With OFR2, we obtain for a neutral tantalum antisite on the tungsten site in tetragonal Ta-W-Ru compound TaWRu$_{6}$ (P4/mmm) (32-atom supercell, elemental reference states) (remark: doubtful: it includes the strain energy of another functional's geometry) a formation energy of -0.65 eV.

Calculations on a neutral gallium antisite on the scandium site in rhombohedral scandium gallium nitride ScGaN$_{2}$ (R$\bar{3}$m) (28-atom supercell, elemental reference states) with HSE06 (remark: doubtful: it includes the strain energy of another functional's geometry) yield a formation energy of 3.98 eV.